SnCl(NH2)3⁻(g) → Sn(NH2)3⁻(g) + Cl(g) by ωB97M-V//ωB97X-D3(BJ) (remark: not checked against measurements) → D(0 K) 2.75 eV
gas-phase dissociation HfEt(NMe2)⁺ (rearranged) → Hf(NMe2) + C2H5⁺ by ωB97M-V//ωB97X-D3(BJ) (remark: not checked against measurements) → D(0 K) 4.85 eV
reaction WOCl4⁺(g) → WCl4⁺(g) + O(g) by ωB97M-V//ωB97X-D3(BJ) (remark: not checked against measurements) → D(0 K) 3.68 eV
the gas-phase dissociation P(NMe2)⁻ → P + NMe2⁻ by ωB97M-V//ωB97X-D3(BJ) (remark: not checked against measurements) → D(0 K) 3.10 eV